First-principles data

## diffusion of the pair of substitutional P and a vacancy on Ni sites along the (110) twin boundary in MnP-type NiSi
DFT-PBEsol results
remark: not checked against measurements; the defect's lowest form includes an antisite, and might come apart
segregation energy from the same defect in bulk NiSi (negative if bound): -0.72 eV